DFT results

- marcasite FeTe2 (Pnnm): PET-OMat-S (machine-learned potential) lowest optical phonon frequency at Γ (imaginary shown as negative) 106.4 1/cm
- ZrHfSi2O8 (I-4m2, No. 119), under uniaxial strain of -1.2% in the [100] direction: DFT-PBE V/N 11.0 Å3/atom
- barium strontium titanium oxide BaSrTi2O6 (I4mm, No. 107), +2.4% (001) biaxial strain: MACE-MPA-0 (machine-learned potential) V/N 13.1 Å3/atom
- LiMg2 intermetallic (P-3m1, No. 164), uniaxial [11-20] strain of +2.25%, laterally clamped: PET-OMat-S (machine-learned potential) energy difference ΔE with respect to the unstrained lattice 1.519 meV atom⁻¹, uniaxial tensile stress (negative in compression) 0.940 GPa
- molybdenum sulfide MoS2, two-dimensional structure: BLYP calculated direct gap Eg,dir 1.471 eV
- HfSnO4 (P4/mmm): DFT-r2SCAN (remark: doubtful: it includes the strain energy of another functional's geometry) E_form -2.70 eV/atom
- indium gallium aluminum oxide In2GaAlO6 (P-6m2, No. 187), -1.5% (0001) biaxial strain: GW (G₀W₀@PBE) calculated direct gap Eg,dir 3.965 eV
- lanthanum bismuth aluminum oxide LaBiAl2O6 (I-42m, No. 121), under uniaxial strain of -1.5% in the [001] direction: DFT-PBEsol V/N 10.7 Å3/atom
- cesium rubidium platinum chloride Cs3RbPt2Cl12 (P-4m2, No. 115): DFT-PBEsol (remark: doubtful) CBM effective mass 0.99 m_e
- rubidium aluminum oxide RbAlO2 (Fd-3m, No. 227), -1.6% (111) biaxial strain: DFT-PBEsol energy difference ΔE with respect to the unstrained lattice 6.053 meV atom⁻¹, average of the two in-plane principal stresses (tension taken as positive) -3.603 GPa
- anatase TiO2 (I41/amd), -3% biaxial strain in the (001) plane: DFT-PBEsol unit-cell parameter a 3.660 Å, lattice parameter c 10.05 Å, mass density 3.939 g cm⁻³, mean NN distance 1.895 Å, minimum distance from O to its nearest neighbors 1.895 Å, largest O–ligand distance in the first coordination shell 2.023 Å; vs observed: unstrained TiO2 (anatase, I41/amd): a = 3.793, c = 9.512 Å, density = 3.84 g/cm³ (specific gravity)
- rhombohedral TaBiBa2O6, -1% (0001) biaxial strain: DFT-PBEsol hole conductivity effective mass (directional harmonic mean) 0.404 m_e
- AlB2-type YB2 (P6/mmm): DFT-PBE B0 165 GPa
- AlGa3As2P2 (Cm, No. 8): DFT-r2SCAN calculated band gap Eg 1.67 eV
- GeSiO4 (I-4, No. 82), under uniaxial strain of -3% in the [100] direction: MACE-MPA-0 (machine-learned potential) energy difference ΔE with respect to the unstrained lattice 2.475 meV atom⁻¹, uniaxial tensile stress (negative in compression) -1.577 GPa
- GeSi7C8 (P3m1), -1.5% uniaxial strain along [0001]: HSE06@PBE calculated band gap Eg 2.87 eV